Crystal  Space group  Case  Theory  Remark  Result
YAgSe2  P-3m1  -  PBEsol  -  hole effective mass (harmonic mean over directions) 0.281 mₑ; Voigt–Reuss–Hill shear modulus 22.15 GPa; Hill-averaged Young's modulus 59.95 GPa; stiffness matrix element C11 106.5 GPa; stiffness matrix element C12 48.17 GPa
AcHgO6I  P312, #149  neutral interstitial F, periodic cell with 27 atoms  TASK  doubtful  net spin magnetisation per cell 0.018 μ_B; maximum atom-resolved spin moment 0.010 μ_B
Hf4SiC2  Cmcm, #63  -  r²SCAN  -  N(E) within ~0.4 eV of E_F 0.364 states/eV per atom; Voigt–Reuss–Hill shear modulus 116.4 GPa; Hill-averaged Young's modulus 288.5 GPa; ν_VRH 0.239; longitudinal wave velocity of the polycrystalline aggregate 5.367 km/s; speed of sound (shear waves, polycrystal) 3.143 km/s
platinum palladium antimonide Pt4Pd3Sb  I4/mmm, #139  (100) slab, slab thickness = 4.0 Å  HSE06  -  WF 5.27 eV
hafnium zirconium tin selenide Hf2ZrSn2Se10  P-1, #2  Sb incorporated on the Se sublattice (next to 1 Hf and 2 Sn), 1 out of 20  rVV10  -  energy of substitution 0.71 eV
Ti-Ru-Ni-Al compound Ti2Ru3Ni2Al3  P4mm, #99  neutral vacant Ti site (next to 1 Al, 8 Ru and 5 Ti), periodic cell with 40 atoms  PBEsol  -  N(E) within ~0.4 eV of E_F 0.463 states/eV per atom
K2RuCl4Br2(101) surface  I4/mmm, #139  slab thickness = 11.4 Å  vdW-DF-C09  -  N(E) within ~0.2 eV of E_F 0.680 states/eV per atom; spin polarisation near the Fermi level -99.90 %; maximum atom-resolved spin moment 1.348 μ_B
Re2VSe5Te  Cm, #8  -  OFR2  doubtful: it includes the strain energy of another functional's geometry  enthalpy of formation -0.41 eV atom⁻¹
BaAu3Ga2  P6/mmm  -  TM  -  N(E) within ~0.4 eV of E_F 0.451 states/eV per atom
RuInI6  C2  sheet, 1 layer  HSE06+D3(BJ)  -  maximum atom-resolved spin moment 0.897 μ_B
MgAg2TiSe4  I-4  (100) surface, 11.8 Å film  HSE06  -  theoretical band gap E_g 2.19 eV
Li4Tl2ICl5  I-42m, #121  -  HSE06  doubtful  hole effective mass (harmonic mean over directions) 1.889 mₑ
Ga2Al2BP5  Cm, #8  -  r²SCAN  -  enthalpy of formation -0.48 eV atom⁻¹
Ga6P5Sb  Cm, #8  neutral vacant P site (site 1 of 3), 36 atoms per supercell, pure elements as reference  r2SCAN+SOC  doubtful: it includes the strain energy of another functional's geometry  formation energy E_f 3.04 eV
CdHg3Te4  R3m  (11-20) surface, 9.2 Å film  r²SCAN  doubtful: the cells may differ in a second way, such as a distortion that only some of them made, so their differences needn't come from the stated change  VBM depth below vacuum 5.23 eV
C3Se2Cl4  P2_1/m, #11  -  r2SCAN-L  -  theoretical widest band gap in the vicinity of the Fermi level 1.707 eV; theoretical occupied-unoccupied gap 1.707 eV
V-Co compound V3Co5  Cmmm, #65  -  PET-OMat-S (machine-learned potential)  -  mean atomic volume 11.3 A^3/atom
Nb2MoCrN4  Pm  neutral N vacancy (next to 3 Mo and 3 Nb), 32-atom cell  HSE06  -  net spin magnetisation per cell 1.131 μ_B; maximum atom-resolved spin moment 2.533 μ_B
Lu-Sc-Ni-Ga compound LuScNi2Ga4  Amm2, #38  -  HSE06  -  theoretical band gap E_g 0.00 eV
Mg-Zn-Al compound Mg3ZnAl  C2/m, #12  (110) slab, slab thickness = 12.5 Å  r2SCAN+D3(BJ)  -  N(E) within ~0.2 eV of E_F 0.381 states/eV per atom
Mg-Pd-Au compound Mg8PdAu2  Immm, #71  -  PET-OMat-S (machine-learned potential)  -  Voigt–Reuss–Hill shear modulus 24.48 GPa; Hill-averaged Young's modulus 64.49 GPa; ν_VRH 0.317; longitudinal wave velocity of the polycrystalline aggregate 4.118 km/s; speed of sound (shear waves, polycrystal) 2.130 km/s; Debye temperature derived from elastic moduli 264.0 K
Mo4SeS2Te5  Cm  -  r2SCAN+rVV10  -  crystal density 6.953 g/cm³; mean nearest-neighbour distance 2.551 angstrom; lattice parameter b 3.419 angstrom; c lattice constant 5.910 angstrom; conventional-cell β 100.9 deg; mean S–neighbor distance (3 nearest neighbors) 2.424 angstrom
scandium aluminum nitride Sc6Al2N  Fm-3m, #225  Pb incorporated on the Al sublattice, 1 out of 8  r²SCAN  -  N(E) within ~0.4 eV of E_F 0.849 states/eV per atom
pentavanadium octasulfide  C2/m, #12  -  PBEsol+DMFT  -  long-time d-shell moment in the paramagnet (maximum over sites) 2.100 μ_B; instantaneous d-shell moment (maximum over sites) 2.486 μ_B